Ba3MgW2O9 (C2) was studied in r2SCAN+U, where its average Bader volume of Ba equals 21.1 Å³, its average Bader volume of Mg equals 4.7 Å³, its average Bader volume of W equals 9.6 Å³ and its average Bader volume of O equals 12.8 Å³. Within r2SCAN+rVV10, C10H9AuBrNS (P-1) is found to have an abs(CQ) for S of 28.6 MHz, a position of the highest-frequency peak in the sulfur NQR spectrum of 15.0 MHz, a Br-site Vzz of 30.4 ×10²¹ V/m², an EFG asymmetry parameter η at the Br site of 0.09, an abs(CQ) for Br of 227 MHz and a position of the highest-frequency peak in the bromine NQR spectrum of 114 MHz.